Calculated properties

Q: What does GGA-PBEsol give for rhombohedral H4PbNCl3 in R3 (12 GPa)?
A: The lowest ω_opt(Γ) (< 0 if imaginary) is 85.72 cm⁻¹, the one-third of the trace of the high-frequency dielectric tensor is 4.477, the static refractive index n(0) averaged over directions is 2.116 and the double refraction (n_e − n_o) is -0.072.

Q: What does PET-OMat-S+D3(BJ) (machine-learned potential) give for trigonal LaAgCdSb2 in P3m1 (3 GPa)?
A: The lowest ω_opt(Γ) (< 0 if imaginary) is 48.20 cm⁻¹.

Q: What does r²SCAN give for trigonal La3In2Ga in P-3m1 (-0.75% uniaxial deformation along [11-20])?
A: The lowest ω_opt(Γ) (< 0 if imaginary) is 59.07 cm⁻¹.

Q: What does PET-OMAD-S (machine-learned potential) give for NaSnH in Ama2?
A: The lowest ω_opt(Γ) (< 0 if imaginary) is 58.02 cm⁻¹.